Calculated properties

harmonic transition-state theory on RPBE//rev-vdW-DF2 gives the loss of one H atom from adsorbed CH₃CH(CH₃)OH to the Ir(111) surface, leaving CH₃CH(CH₃)O* and H*, at a PF₃ precoverage of 2.9 per nm² (supercell area of 1.03 nm²) (remark: may be too fast, as any rise to the separated fragments isn't counted) a log10 k_fwd (s⁻¹) at 200 °C of 4.3, a log10 k_fwd (s⁻¹) at 300 °C of 5.7 and a log10 k_fwd (s⁻¹) at 400 °C of 6.7.

rev-vdW-DF2 predicts that H/MoSi₂(112) (tetragonal, Si termination, I precoverage 6.5 nm⁻²) (supercell area of 1.24 nm²) (remark: this method missed its lab check on clean surfaces; the surface itself rearranges; the layer rearranges into a lower form than its reference) has a H₂(g)-referenced formation energy of -0.05 eV and a weakening of adsorption relative to the clean surface (positive if weaker) of 0.47 eV.

HSE06 on r2SCAN geometries gives an O atom (bonded to 1 In and 3 Zn; 2.94 Å from the defect) at an O vacancy holding one H (charge +1; as H on metal; the missing O was bonded to 4 Zn; nearest metals Zn at 1.9 Å, Zn at 2.0 Å, Zn at 2.1 Å, Zn at 3.1 Å and Zn at 3.1 Å) in amorphous In-Zn-O with In:Zn = 1:5 (remark: such values missed their lab check; a learned potential made the glass) a ¹⁷O quadrupolar coupling constant C_Q of -1.43 MHz.

PBEsol ΔSCF on HSE06 geometries predicts that a C atom (bonded to 3 Si at 1.77 to 1.79 Å; 2.1 Å from the defect's centre; 2.0 Å into the 4H-SiC from the interface) at a Si vacancy (charge -2; spin moment 2 μB; 3.8 Å into the 4H-SiC from the interface) in a stack of SiO2 on 4H-SiC(11-20) (remark: atoms' shifts narrowly missed their lab check; one small model of the interface) has an initial-state term of the C 1s XPS chemical shift, measured from the mean peak position within the 4H-SiC of the defect-free model of -2.15 eV and a C 1s final-state shift with respect to the mean line in the interior of pristine 4H-SiC of -0.24 eV.